r2SCAN+rVV10 gives an orthorhombic (Pca2_1) Hf0.5Zr0.5O2(001) ferroelectric capacitor with O-terminated RuO2(100) electrodes at zero bias (8 cation planes thick, ordered alloy, rutile RuO2 strained to fit the film, abrupt single-domain model, polarization counted from cubic fluorite, with 1 O removed for each outermost cation at its top interface, polarized toward the top interface, at the interface that the polarization points away from) (remark: not checked against measurements; an electrode reconstructed; the film reconstructed here) an areal number density of film Hf to electrode Ru contacts of 6.3 per nm², a shortest distance from a film hafnium atom to an electrode ruthenium atom of 3.07 Å and an interatomic distance averaged over Hf(film)···Ru(electrode) contacts of 3.21 Å.